{"compound": "ZnTa2O6", "space_group": "No. 136", "method": "r²SCAN", "remark": "without LO-TO splitting", "highest-frequency Γ mode without LO–TO splitting [1/cm]": 889}
{"compound": "KHoO2", "space_group": "No. 166", "system": "Ta_{Ho}", "method": "the study of a defect in HSE06 (with r2SCAN's lattice and size correction)", "remark": "4f levels left out", "donor level below the CBM (HSE06) [eV]": 0.61, "HSE06 acceptor ionisation energy of the defect, measured from the top of the valence band [eV]": 5.26, "HSE06 depth of the defect's deepest level from the nearer band edge [eV]": 1.38}
{"compound": "La2NiGa", "space_group": "P21/m", "system": "interstitial Be", "method": "r²SCAN", "remark": "with one Ni atom pushed out of its site, with the framework broken", "binding energy E_b of one inserted Be atom [eV]": -0.66}
{"compound": "rhombohedral NdOF", "space_group": "No. 166", "method": "r²SCAN", "high-frequency dielectric constant ε_∞ (r2SCAN)": 3.37}
{"compound": "(001) Er3Rh7P4 surface", "space_group": "No. 12", "method": "r²SCAN", "surface energy per unit area [J m⁻²]": 1.6}
{"compound": "Co7Si16Sb", "space_group": "No. 225", "system": "dilute-limit Sb incorporation", "method": "r²SCAN", "dopant heat of solution ΔH_sol [eV]": 1.48, "dopant solution enthalpy ΔH_sol at the solid solubility limit [eV]": 1.48, "solute misfit volume ΔV [Å3]": 10.0, "E_b (solute–vacancy) [eV]": 0.57}
{"compound": "LuBiS3", "space_group": "No. 62", "method": "r²SCAN", "bulk modulus [GPa]": 41}
{"compound": "AuSb", "space_group": "P63/mmc", "system": "(10-11) surface", "method": "r2SCAN+rVV10", "surface energy per unit area [J m⁻²]": 0.6}
{"compound": "ZnBe2Te3", "space_group": "No. 9", "method": "G₀W₀@r2SCAN", "calculated E_g^G₀W₀ [eV]": 3.20}
{"compound": "Ag2InGaSe4", "space_group": "I-4", "system": "(102) surface", "method": "r²SCAN", "surface energy per unit area [J m⁻²]": 0.4}
{"compound": "HfTa2N", "space_group": "No. 129", "method": "GGA-PBEsol", "bulk modulus [GPa]": 228}
{"compound": "Hg4I7Br", "space_group": "No. 2", "method": "r2SCAN+rVV10", "total magnetic moment per atom [μB/atom]": 0.0}
{"compound": "Sc2GeTe4", "space_group": "No. 74", "method": "r2SCAN+rVV10", "mean surface energy of the equilibrium morphology [J m⁻²]": 0.47, "relative area of the most exposed facet family in the Wulff construction [%]": 47, "Wulff shape flatness": 1.22, "Wulff shape elongation": 1.01, "particle sphericity from the Wulff construction": 0.901, "E_f of a 5 nm nanoparticle [eV per atom]": -0.872}
{"compound": "Ba3Al2P4", "space_group": "No. 62", "method": "r²SCAN", "volume per atom [Å³ per atom]": 27}
{"compound": "Sc3Ni2In4", "space_group": "No. 174", "method": "r²SCAN", "volume per atom [Å³ per atom]": 19}
{"compound": "Y2GaSi", "space_group": "No. 11", "method": "r2SCAN+rVV10", "Wulff shape elongation": 1.11, "Wulff shape flatness": 1.12, "mean surface energy of the equilibrium morphology [J m⁻²]": 1.31, "E_f of a 5 nm nanoparticle [eV per atom]": -0.624, "particle sphericity from the Wulff construction": 0.88}
{"compound": "Mn5B6", "space_group": "No. 65", "method": "r2SCAN, for its lowest face", "surface energy [J m⁻²]": 2.28, "WF [eV]": 4.82}
{"compound": "Li3V5O10", "space_group": "No. 1", "method": "r2SCAN+U", "density [g/cm3]": 4.04, "energy relative to competing phases [meV per atom]": 71}
{"compound": "SrYGa3O7", "space_group": "Cmm2", "method": "HSE", "calculated smallest valence-to-conduction band separation at the same k-point [eV]": 4.99}
{"compound": "SrZn3Ga", "space_group": "No. 119", "method": "r²SCAN", "shear modulus [GPa]": 31, "elastic modulus [GPa]": 79}
{"compound": "K2MgZnF6", "space_group": "Fm-3m", "method": "HSE", "calculated energy band gap [eV]": 8.3}
{"compound": "Fe3Al2Si4", "space_group": "Cmcm", "system": "(010) surface, no spin", "method": "r²SCAN", "E_vac − E_F [eV]": 3.9}
{"compound": "HgZn3O4", "space_group": "No. 31", "method": "HSE", "calculated smallest valence-to-conduction band separation at the same k-point [eV]": 1.27, "calculated electronic band gap E_g with SOC included [eV]": 1.25, "density [g/cm3]": 7.27, "energy relative to competing phases [meV per atom]": 55}
{"compound": "Ti7MoCo16Ge8", "space_group": "No. 225", "method": "r²SCAN", "bulk modulus [GPa]": 202}